First-principles data

Si dangling bond (backed by two Ge and one Si) with added S near the interface of HfO2/SiO2 on Si0.75Ge0.25(001) strained to Si, 0.6 Å into the Si0.75Ge0.25 from interface 4, the lower (001) face of Si0.75Ge0.25 against SiO2 / r2SCAN (remark: one site in one model; one charge is only metastable; a lower structure may be missing; the passivant also bonds to other atoms; the same calculation in HSE06 missed its lab check) / +1/0 trap level above the Si0.75Ge0.25 valence band edge -0.13 eV / +1/-1 trap level above the Si0.75Ge0.25 valence band edge -0.34 eV / 0/-1 trap level above the Si0.75Ge0.25 valence band edge -0.55 eV
amorphous InGaZnO4 (cooled at 3 K/ps), 24 In atoms, defect-free, quenched sample 8 / HSE06 on r2SCAN geometries (remark: such values missed their lab check, which had only other elements; a learned potential made the glass) / mean absolute C_Q(¹¹⁵In) (all sites) 239 MHz / average magnitude of C_Q(¹¹⁵In) for the 9 In atoms bonded to 5 O 241 MHz / average magnitude of C_Q(¹¹⁵In) for the 15 In atoms bonded to 6 O 238 MHz
H/Si(100)-(2×1) at one H per dimer atom, tricarbonyl(2,3-dimethylbutadiene)ruthenium adsorbed, 1.18 nm² cell / r2SCAN+rVV10 / dipole moment change per cell upon adsorption (positive end outward = positive) 0.18 e Å / ZPVE contribution to the adsorption energy 0.01 eV / ΔS_ads (harmonic, 250 °C, 1 bar) -190 J/(mol K)
4H-SiC (P63mc) at a substitutional Sn doping level of 7.6×10²⁰/cm³ (1.56% of Si lattice sites), periodic array of neutral dopants, site beside 4 C (hexagonal), at the undoped r2SCAN lattice, site symmetry 3m / r2SCAN (remark: not checked against measurements; another form is close in energy, and other methods may prefer it) / mean radius R1 of the first coordination shell of Sn 2.088 Å / minimum nearest-neighbor bond length d_min of Sn 2.086 Å / largest distance from Sn to a nearest neighbor 2.093 Å / Sn displacement from the substitutional site 0.01 Å / mean NN distance dNN of the replaced atom (undoped host) 1.888 Å / ⟨Δa/a⟩ expected on full cell relaxation 0.247 %